orthorhombic KScSn₂O₆ (Pmm2, no. 25) / MACE-MPA-0 (machine-learned potential) (remark: without LO-TO splitting) / top optical phonon 696 cm-1
cubic IrCu (Pm3̄m, no. 221) / PET-OMat-S (machine-learned potential) (remark: without LO-TO splitting) / top optical phonon 231 cm-1
BaAl4Si3 (P4/mmm) / SevenNet-l3i5 (machine-learned potential) (remark: without LO-TO splitting) / top optical phonon 309 cm-1
B11 TiAg (P4/nmm, no. 129), under uniaxial strain of +0.75% in the [100] direction / EAM (force field) (remark: without LO-TO splitting) / top optical phonon 258 cm-1